Calculated properties

| Crystal | Symmetry | Method | Calculated min. direct gap [eV] |
|---|---|---|---|
| orthorhombic LiGeB6 | Cmce, no. 64 | HSE | 3.09 |